Computed values

Within r2SCAN, diffusion of the pair of substitutional P and a vacancy on Si sites along the (211) twin boundary in C11b MoSi2 (remark: not checked against measurements) is found to have a barrier height for diffusive migration along [1-20] of 1.30 eV, a barrier height for diffusive migration along [21-5] of 1.30 eV and a lowest-direction migration energy relative to bulk of 0.44 eV.
Sb migration by the interstitial mechanism in ZrN (Fm-3m) was studied in PBEsol on r²SCAN geometries (remark: not checked against measurements), where its migration barrier in all three dimensions equals 2.94 eV, its formation energy of the highest transition state for Sb migration, referenced to bulk Sb equals 15.18 eV, its energy of the true interstitial relative to the lowest-energy configuration, in which it occupies a host site equals 2.82 eV and its migration barrier for purely interstitial diffusion, without occupying a host lattice site equals 0.20 eV.
Within r2SCAN, vacancy-assisted Cr migration in TiSi (Pnma) (on Ti's site, paired with a vacancy of Ti, axes b < c < a) (remark: not checked against measurements; activation energies built on it missed their lab check) is found to have an energy barrier for migration parallel to [010] of 3.15 eV, an upper limit on the migration energy for diffusion in all three dimensions of 3.62 eV and a highest saddle-point energy for solute jumps, relative to the most stable solute–vacancy pair of 2.47 eV.
Vacancy-assisted Ta migration in RhAl (Pm-3m) (on Rh's site, paired with a vacancy of Rh) was studied in optB86b-vdW on r²SCAN geometries (remark: not checked against measurements; an upper bound; activation energies built on it missed their lab check), where its migration barrier in all three dimensions equals 3.40 eV and its highest saddle-point energy for solute jumps, relative to the most stable solute–vacancy pair equals 2.88 eV.
Within RPBE on r²SCAN geometries, interstitial Si (Si_i) diffusion in Ta2AlC (P6_3/mmc) (remark: not checked against measurements) is found to have a migration barrier within the (001) plane of 0.39 eV, an upper limit on the migration energy for diffusion in all three dimensions of 6.88 eV and a formation energy of the highest transition state for Si migration, referenced to bulk Si of 2.29 eV.
Within PBEsol on r²SCAN geometries, interstitial Au (Au_i) diffusion in TiTaN2 (I4_1/amd) (an ordered alloy) (remark: not checked against measurements) is found to have an energy barrier for migration parallel to [100] of 2.15 eV, a migration barrier in all three dimensions of 2.26 eV, a formation energy of the highest transition state for Au migration, referenced to bulk Au of 12.81 eV, an energy of the true interstitial relative to the lowest-energy configuration, in which it occupies a host site of 1.27 eV and a migration barrier for purely interstitial diffusion, without occupying a host lattice site of 1.02 eV.
Within RPBE, diffusion of the F interstitial or interstitialcy in bulk rock-salt TiN (remark: not checked against measurements) is found to have an activation energy for migration of 0.94 eV.
Within RPBE on r²SCAN geometries, Pt migration by the vacancy mechanism in TaN (P-6m2) (on N's site, paired with a vacancy of N) (remark: not checked against measurements; an upper bound; activation energies built on it missed their lab check) is found to have a migration barrier within the (001) plane of 4.00 eV, an upper limit on the migration energy for diffusion in all three dimensions of 4.05 eV and a highest saddle-point energy for solute jumps, relative to the most stable solute–vacancy pair of 1.14 eV.
Within optB86b-vdW on r²SCAN geometries, vacancy-assisted Cr migration in Mo3Si (Pm-3n) (on Mo's site, paired with a vacancy of Mo) (remark: not checked against measurements; activation energies built on it missed their lab check) is found to have a migration barrier in all three dimensions of 2.56 eV and a highest saddle-point energy for solute jumps, relative to the most stable solute–vacancy pair of 2.56 eV.
Vacancy-assisted Ir migration in RuSi (Pm-3m) (on Ru's site, paired with a vacancy of Ru) was studied in PBEsol on r²SCAN geometries (remark: not checked against measurements; an upper bound; activation energies built on it missed their lab check), where its migration barrier in all three dimensions equals 4.09 eV and its highest saddle-point energy for solute jumps, relative to the most stable solute–vacancy pair equals 3.89 eV.
Within r2SCAN, diffusion of the pair of substitutional Cl and a vacancy on Co sites in bulk fluorite CoSi2 (remark: not checked against measurements; a path might leave an antisite behind) is found to have an activation energy for migration of 2.72 eV.
Vacancy-assisted Hf migration in Nb4N3 (I4/mmm) (on Nb's site, paired with a vacancy of Nb) was studied in r2SCAN (remark: not checked against measurements; activation energies built on it missed their lab check), where its migration barrier within the (001) plane equals 4.05 eV, its upper limit on the migration energy for diffusion in all three dimensions equals 4.56 eV and its highest saddle-point energy for solute jumps, relative to the most stable solute–vacancy pair equals 3.27 eV.
diffusion of the Cu vacancy along the coincidence interface of Al-terminated θ-CuAl2(001) with Ti(0001) (matched at 3:15 surface cells, rotated by 15°, Ti strained by 0.1% and -3.6%) was studied in PBEsol (remark: the same calculation in r2SCAN missed its lab check; an idealized interface; metastable, as the host can rebuild around the defect; not relaxed in its magnetic state; the interface was relaxed in a higher electronic state), where its barrier height for diffusive migration along [010] equals 1.58 eV, its barrier height for diffusive migration along [-100] equals 1.58 eV, its lowest-direction migration energy relative to bulk equals 0.80 eV and its migration barrier in the easiest direction minus the bulk's, plus the segregation energy equals 0.61 eV.
diffusion of the interstitial O in bulk Al3Sc was studied in r²SCAN+rVV10 (remark: the same calculation in r2SCAN missed its lab check), where its activation energy for migration equals 0.57 eV.
Vacancy-assisted In migration in AuAl2 (Fm-3m) (on Al's site, paired with a vacancy of Al) was studied in PBEsol on r²SCAN geometries (remark: not checked against measurements; activation energies built on it missed their lab check), where its migration barrier in all three dimensions equals 0.95 eV and its highest saddle-point energy for solute jumps, relative to the most stable solute–vacancy pair equals 0.73 eV.
Vacancy-assisted Ag migration in RuTi (Pm-3m) (on Ru's site, paired with a vacancy of Ru) was studied in RPBE on r²SCAN geometries (remark: not checked against measurements; an upper bound; activation energies built on it missed their lab check), where its migration barrier in all three dimensions equals 3.64 eV and its highest saddle-point energy for solute jumps, relative to the most stable solute–vacancy pair equals 3.08 eV.
Within PBEsol on r²SCAN geometries, Os migration by the vacancy mechanism in RuAl (Pm-3m) (on Ru's site, paired with a vacancy of Ru) (remark: not checked against measurements; activation energies built on it missed their lab check) is found to have a migration barrier in all three dimensions of 2.68 eV and a highest saddle-point energy for solute jumps, relative to the most stable solute–vacancy pair of 2.68 eV.
Within PBEsol, diffusion of the pair of substitutional Ta and a vacancy on Al sites along the Σ5 (310)[001] symmetric tilt grain boundary in CsCl-type IrAl (remark: not checked against measurements) is found to have a barrier height for diffusive migration along [001] of 3.01 eV, a barrier height for diffusive migration along [1-30] of 5.35 eV, a lowest-direction migration energy relative to bulk of -1.20 eV and a migration barrier in the easiest direction minus the bulk's, plus the segregation energy of -2.42 eV.
Vacancy-assisted Bi migration in TiB2 (P6/mmm) (on Ti's site, paired with a vacancy of Ti) was studied in PBEsol on r²SCAN geometries (remark: not checked against measurements; an upper bound; activation energies built on it missed their lab check), where its migration barrier within the (001) plane equals 5.74 eV, its upper limit on the migration energy for diffusion in all three dimensions equals 8.88 eV and its highest saddle-point energy for solute jumps, relative to the most stable solute–vacancy pair equals 1.00 eV.
Within optB86b-vdW on r²SCAN geometries, Co migration by the vacancy mechanism in Ru2Al3 (I4/mmm) (on Al's site, paired with a vacancy of Al) (remark: not checked against measurements; an upper bound; activation energies built on it missed their lab check) is found to have a migration barrier within the (001) plane of 0.89 eV, an upper limit on the migration energy for diffusion in all three dimensions of 3.02 eV and a highest saddle-point energy for solute jumps, relative to the most stable solute–vacancy pair of 0.44 eV.
Vacancy-assisted Ni migration in HfC (Fm-3m) (on Hf's site, paired with a vacancy of Hf) was studied in HSE06 on r²SCAN geometries (remark: not checked against measurements; a lower path may be missing; a hybrid on so coarse a k-mesh is unreliable in a metal; activation energies built on it missed their lab check), where its migration barrier in all three dimensions equals 5.64 eV.